Calculated properties

Calculations on Cu(acac)2 adsorbed on Al-terminated θ-CuAl2(001) precovered with 3.8 CH3 per nm² (1.83 nm² cell, acac: acetylacetonate) with rev-vdW-DF2 (remark: the surface itself rearranges; it may split as it lands; the search may have missed a lower arrangement of the layer) yield a minimum Cu(ads)-Cu(surf) bond distance of 2.41 Å, a d_min(Cu–Al), adsorbate Cu to surface Al of 2.48 Å, a d_min(C–Al), adsorbate C to surface Al of 2.11 Å, a d_min(O–Al), adsorbate O to surface Al of 1.83 Å, a longest C-C bond length in the adsorbate of 1.52 Å and a longest C–O bond in the adsorbed species of 1.52 Å.
With rev-vdW-DF2, we obtain for CuI/Cu(111) a minimum Cu(ads)-Cu(surf) bond distance of 2.36 Å, a d_min(I–Cu), adsorbate I to surface Cu of 2.74 Å and an adsorbate Cu–I bond length of 2.59 Å.